Sc4S3 (Cmmm, #65), -1.5% equibiaxial strain in (001) by PBEsol => average DOS within approximately ±0.2 eV of the Fermi level 0.453 states/eV per atom, energy relative to the unstrained structure 5.132 meV/atom, average in-plane stress (tensile positive) -2.835 GPa
ZrMoSe2Te2 (P2/m) by v2-sregTM => average DOS within approximately ±0.2 eV of the Fermi level 0.563 states/eV per atom, spin polarization ratio near the Fermi energy -0.52 %, largest local spin magnetic moment μ_spin 0.858 μB
SnMoS2Se2 (C2/m, #12) by LDA => average DOS within approximately ±0.2 eV of the Fermi level 0.591 states/eV per atom
Mo2GaC MAX phase (P6_3/mmc, #194), ε_[0001] = -0.8%, uniaxial by MS0 => average DOS within approximately ±0.2 eV of the Fermi level 0.527 states/eV per atom, energy relative to the unstrained structure -1.789 meV/atom, uniaxial stress (tension positive) -1.298 GPa
TiCo (Pnma, #62) by LDA+SOC => average DOS within approximately ±0.2 eV of the Fermi level 0.835 states/eV per atom
Y2FePt3Si4 (P-4m2, #115) by vdW-DF-C09 => average DOS within approximately ±0.2 eV of the Fermi level 0.423 states/eV per atom
corundum-type V2O3 (R-3c) by PBEsol => average DOS within approximately ±0.2 eV of the Fermi level 0.304 states/eV per atom, spin polarization ratio near the Fermi energy 23.11 %, largest local spin magnetic moment μ_spin 1.018 μB [lab value: ordered moment = 1.2 μB (for V)]
PrAgAl3 (I4mm) by PBEsol+SOC => average DOS within approximately ±0.2 eV of the Fermi level 1.789 states/eV per atom, largest local spin magnetic moment μ_spin 1.939 μB, largest magnitude of the atomic orbital moment μ_L 1.574 μB
NbV2Ge6 (C222, #21), (010) biaxial strain, ε_∥ = -2.25%, ε_⊥ = 0 by r²SCAN => average DOS within approximately ±0.2 eV of the Fermi level 0.489 states/eV per atom, energy relative to the unstrained structure 21.12 meV/atom, average in-plane stress (tensile positive) -10.23 GPa
Eu4Sb2O (I4/mmm) by r²SCAN (remark: doubtful: the average over energy may be far from the value at the Fermi level itself, and can even change the other way) => average DOS within approximately ±0.2 eV of the Fermi level 0.405 states/eV per atom
rutile VO2 (P42/mnm), -1.5% uniaxial strain along [110] by r²SCAN => average DOS within approximately ±0.2 eV of the Fermi level 0.459 states/eV per atom, spin polarization ratio near the Fermi energy 100 %, largest local spin magnetic moment μ_spin 0.969 μB, energy relative to the unstrained structure 3.366 meV/atom, uniaxial stress (tension positive) -7.529 GPa
SnPd4In (Cmmm) by HSE06 => average DOS within approximately ±0.2 eV of the Fermi level 0.307 states/eV per atom